DFT results

[DFT-PBEsol] barium iridium oxide (Ba2IrO6) (space group P6_3mc, hexagonal), neutral point defect V_Ba (site 1 of 2), vs. pure elements, 54 atoms/cell: defect formation energy = 8.4 eV
[PET-MAD-S 1.6 (machine-learned potential)] lanthanum zinc gallium germanide (LaZn2GaGe) (space group Imm2, orthorhombic), (010) surface plane, 8.6 Å slab: surface energy γ = 1.0 J m-2
[DFT (r2SCAN)] La2Ir4RhGe3 (space group C222), Ag substituting for Ir (site 1 of 3), 1 in 12: a = 6.007 Å, lattice constant b = 6.032 Å, unit cell dimension c = 10.42 Å, mean dopant–neighbour distance over the 4 closest atoms = 2.618 Å, atomic volume change ΔΩ/Ω0 = 1.012 %
[PBE0] Cd2ZnSSe2 (space group Pm, monoclinic): theoretical widest band gap in the vicinity of the Fermi level = 2.318 eV, theoretical highest occupied to lowest unoccupied eigenvalue gap = 2.318 eV
[PBEsol+SOC] CoNi2, (0001) film, about 12 Å thick ({111} on the underlying cubic axes): magnetic moment = 1.0 μB/atom
[DFT (r2SCAN)] LaPO4 (space group P2_1/c, monoclinic), point defect N_O (site 2 of 4), 1-in-16 replacement: total magnetization of the cell = 1 μ_B, maximum site-projected spin moment = 0.555 μ_B
[v2-sregTM] SrAgAl2Si (space group Imm2), (100) surface, 8.4 Å film: density of states within about 0.2 eV of the Fermi energy = 0.428 states/eV per atom
[MACE-MPA-0 (machine-learned potential)] CdZnGeO4 (space group Cm, monoclinic): ΔHf = -1.5 eV per atom
[DFT (r2SCAN)] copper aluminum selenide (CuAlSe2) (space group R3m, rhombohedral), (11-20) surface plane, 5.9 Å slab: average nearest-neighbor distance ⟨dNN⟩ = 2.338 Å, geometric slab thickness excluding atomic radii = 4.641 Å, minimum atomic pair distance r_min = 2.283 Å
[mBEEF] Y-Sc-Ti-Pt compound Y2ScTi3Pt3 (space group Amm2, orthorhombic) (remark: doubtful: it includes the strain energy of another functional's geometry): ΔHf = -0.9 eV per atom
[DFT (r2SCAN)] Ti-Ta-Nb-Co compound TiTa2NbCo8 (space group Cm, monoclinic), point defect Zr_Ta (next to 12 Co, 3 Ta and 1 Ti), 1-in-6 replacement: a = 8.279 Å, lattice constant b = 4.780 Å, unit cell dimension c = 8.262 Å, mean dopant–neighbour distance over the 16 closest atoms = 2.862 Å, atomic volume change ΔΩ/Ω0 = 0.682 %
[DFT (r2SCAN)] CdI2-type PdTe2, point defect Ir_Pd, doped with 25% iridium: a = 4.051 Å, unit cell dimension c = 5.313 Å, mean dopant–neighbour distance over the 6 closest atoms = 2.659 Å, atomic volume change ΔΩ/Ω0 = 0.330 %